According to r2SCAN+rVV10, a surface O atom (bonded to Si, and to Al of the adsorbate; 0.5 Å below the adsorbate-free surface's top heavy atom) beside the adsorbed product of the step O-H* + AlMe3 → O-AlMe2* + CH4 on dried amorphous SiO2, with strained, exposed Si and 1.4 free OH per nm² (coverage 0.69 per nm²) (remark: one small patch, and a learned potential made the glass; the surface is metastable, as it has a lower form; the product may have lower forms) has an O-Si bond distance of 1.59 Å and an oxygen–aluminum bond distance to the adsorbate of 1.74 Å.